Computed values

According to GW (G0W0@LDA), cubic CaTiO3 (space group Pm-3m) has a calculated minimum direct energy gap of 3.883 eV. When CaTiO3 (orthorhombic perovskite, Pnma) is measured, the smallest direct gap is 3.5 eV (Gamma-Gamma, approximate).

At the GLLB-SC level, As1 O5 V1 (space group P1̄) (under biaxial strain of +2% in the (001) plane) shows a calculated minimum direct energy gap of 2.812 eV.